r²SCAN gives MnAuSn2 [P-3m1, No. 164] a ρλ figure of merit along the worst transport axis of 22.0 ×10⁻¹⁶ Ω m².